DFT results

Compound	Theory	Longest O–X distance (X = first-shell neighbor) [angstrom]
orthorhombic barium indate	r2SCAN	2.319